Simulation summary

[r²SCAN] F as an interstitial at the interface of CoSi2(001) on Si0.5Ge0.5(001), 1.62×10¹⁴ per cm² (remark: another sort of site lies lower; the contact is strongly strained; a lone dopant may differ; an idealized interface; this method failed its lab check): energy relative to the main interface site (as an interstitial, in the interior of Si0.5Ge0.5) = 1.33 eV, energy relative to the main interface site (in place of Ge, in the first atomic layer of Si0.5Ge0.5) = -0.02 eV, energy relative to the main interface site (as an interstitial, in the interface) = 0.00 eV, energy relative to the main interface site (as an interstitial, in the interior of CoSi2) = 2.40 eV, energy relative to the main interface site (in place of Co, in the interior of CoSi2) = 1.38 eV
[r²SCAN] In in place of Ge or Si at the interface of SiO2 on Si0.5Ge0.5(001), 1.62×10¹⁴ per cm² (remark: energies inside the insulator are largely the cost of charging the slab; an idealized interface; this method failed its lab check): energy relative to the main interface site (in place of Si, in the first atomic layer of Si0.5Ge0.5) = 1.09 eV, energy relative to the main interface site (in place of Si, in the interior of SiO2) = 5.64 eV, energy relative to the main interface site (as an interstitial, in the interior of SiO2) = 1.67 eV
[r²SCAN] Ge→Al substitution at the TiGe2(010)/Ge(001) junction interface, 1.24 x 10^14 cm^-2 (remark: the contact is strongly strained; an idealized interface; this method failed its lab check): energy relative to the main interface site (in place of Ge, in the interior of TiGe2) = 0.06 eV
[r²SCAN] Mo dopant on the interfacial Pt site of the PtSi(001)/Si(001) contact, 0.84 x 10^14 cm^-2 (remark: an idealized interface; this method failed its lab check): energy relative to the main interface site (as an interstitial, in the interior of Si) = 2.68 eV, energy relative to the main interface site (in place of Pt, in the third atomic layer of PtSi) = 0.21 eV, energy relative to the main interface site (in place of Pt, in the fourth atomic layer of PtSi) = 0.00 eV, energy relative to the main interface site (in place of Pt, in the interior of PtSi) = -0.26 eV
[r²SCAN] Al in place of Si at the interface of NiSi2(111) on Si(111), type A, 1.95×10¹⁴ per cm² (remark: an idealized interface; this method failed its lab check): energy relative to the main interface site (in place of Si, in the interior of NiSi2) = -0.43 eV
[HSE06] interstitial copper atom at the interface of Al0.25Ga0.75N grown on (0001)-oriented GaN, 2.85 x 10^14 cm^-2: energy relative to the main interface site (as an interstitial, in the interior of GaN) = 0.06 eV, energy relative to the main interface site (as an interstitial, in the interface) = 0.00 eV, energy relative to the main interface site (as an interstitial, in the interior of Al0.25Ga0.75N) = 0.05 eV
[r²SCAN] Sb in place of Si at the interface of IrSi(001) on Si(111), 1.3×10¹⁴ per cm² (remark: the contact is strongly strained; an idealized interface; this method failed its lab check): energy relative to the main interface site (in place of Si, in the interior of Si) = 0.80 eV, energy relative to the main interface site (in place of Si, in the sixth atomic layer of Si) = 0.67 eV, energy relative to the main interface site (in place of Si, in the third atomic layer of Si) = 0.42 eV, energy relative to the main interface site (in place of Si, in the second atomic layer of Si) = 0.23 eV, energy relative to the main interface site (in place of Si, in the first atomic layer of Si) = 0.00 eV, energy relative to the main interface site (in place of Si, in the interior of IrSi) = 0.55 eV
[HSE06] B substituting for Al or Ga at the Al0.25Ga0.75N/GaN(0001) interface, 2.85 x 10^14 cm^-2: energy relative to the main interface site (in place of Ga, in the interior of GaN) = 0.08 eV, energy relative to the main interface site (in place of Ga, in the first atomic layer of GaN) = 0.01 eV, energy relative to the main interface site (in place of Al, in the second atomic layer of Al0.25Ga0.75N) = 0.00 eV, energy relative to the main interface site (in place of Al, in the interior of Al0.25Ga0.75N) = -0.05 eV
[r²SCAN] NiSi0.5Ge0.5(10-1) contact on Si0.5Ge0.5(111) with In at the Ge or Si site of the interface, 1.88 x 10^14 cm^-2 (remark: an idealized interface; this method failed its lab check): energy relative to the main interface site (in place of Ge, in the second atomic layer of NiSi0.5Ge0.5) = 0.18 eV, energy relative to the main interface site (in place of Ge, in the interior of NiSi0.5Ge0.5) = 0.65 eV
[HSE06] NiSi0.5Ge0.5(010) contact on Si0.5Ge0.5(001) with Al at the Ge or Si site of the interface, 1.62 x 10^14 cm^-2 (remark: an idealized interface; the same calculation in r2SCAN failed its lab check): energy relative to the main interface site (in place of Si, in the interior of Si0.5Ge0.5) = 1.54 eV, energy relative to the main interface site (in place of Ge, in the third atomic layer of Si0.5Ge0.5) = 1.22 eV, energy relative to the main interface site (in place of Ge, in the third atomic layer of NiSi0.5Ge0.5) = 0.00 eV, energy relative to the main interface site (in place of Ge, in the interior of NiSi0.5Ge0.5) = 0.00 eV
[HSE06] interstitial copper atom at the interface of AlN grown on (0001)-oriented GaN, 2.85 x 10^14 cm^-2: energy relative to the main interface site (as an interstitial, in the interior of GaN) = -0.18 eV, energy relative to the main interface site (as an interstitial, in the interface) = 0.00 eV, energy relative to the main interface site (as an interstitial, in the interior of AlN) = 0.53 eV
[r²SCAN] Al occupying the Si site at the SiO2/Si(001) boundary, graded model, 1.69 x 10^14 cm^-2 (remark: energies inside the insulator are largely the cost of charging the slab; an idealized interface; this method failed its lab check): energy relative to the main interface site (in place of Si, in the interior of Si) = 0.90 eV, energy relative to the main interface site (in place of Si, in the sixth atomic layer of Si) = 0.90 eV, energy relative to the main interface site (in place of Si, in the third atomic layer of Si) = 0.76 eV, energy relative to the main interface site (in place of Si, in the first atomic layer of Si) = 0.00 eV, energy relative to the main interface site (in place of Si, in the interior of SiO2) = 1.95 eV
[r²SCAN] Se in place of Si at the interface of NiSi(010) on Si(001), 1.69×10¹⁴ per cm² (remark: a lone dopant may differ; an idealized interface; this method failed its lab check): energy relative to the main interface site (in place of Si, in the interior of Si) = 1.39 eV, energy relative to the main interface site (in place of Si, in the seventh atomic layer of Si) = 1.31 eV, energy relative to the main interface site (in place of Si, in the third atomic layer of Si) = 0.65 eV, energy relative to the main interface site (in place of Si, in the second atomic layer of Si) = 0.00 eV, energy relative to the main interface site (in place of Si, in the first atomic layer of Si) = 0.20 eV, energy relative to the main interface site (in place of Si, in the first atomic layer of NiSi) = 0.21 eV
[HSE06] Si→Al substitution at the TiSi(101)/Si(001) junction interface, 1.69 x 10^14 cm^-2 (remark: an idealized interface; the same calculation in r2SCAN failed its lab check): energy relative to the main interface site (in place of Si, in the interior of Si) = 1.43 eV, energy relative to the main interface site (in place of Si, in the third atomic layer of Si) = 0.90 eV, energy relative to the main interface site (in place of Si, in the first atomic layer of Si) = 0.00 eV, energy relative to the main interface site (in place of Si, in the interior of TiSi) = 1.01 eV
[HSE06] Si→Al substitution at the MoSi2(110)/Si(111) junction interface, 1.95 x 10^14 cm^-2 (remark: the contact is strongly strained; an idealized interface; the same calculation in r2SCAN failed its lab check): energy relative to the main interface site (in place of Si, in the interior of Si) = 1.29 eV, energy relative to the main interface site (in place of Si, in the third atomic layer of Si) = 0.99 eV, energy relative to the main interface site (in place of Si, in the first atomic layer of MoSi2) = 0.00 eV, energy relative to the main interface site (in place of Si, in the interior of MoSi2) = 0.25 eV
[HSE06] Mn substituting for Al or In at the In0.5Al0.5As/InP(001) interface, 1.43 x 10^14 cm^-2: energy relative to the main interface site (in place of In, in the interior of InP) = 0.03 eV, energy relative to the main interface site (in place of In, in the third atomic layer of InP) = 0.00 eV, energy relative to the main interface site (in place of In, in the first atomic layer of InP) = -0.01 eV, energy relative to the main interface site (in place of Al, in the interior of In0.5Al0.5As) = -0.04 eV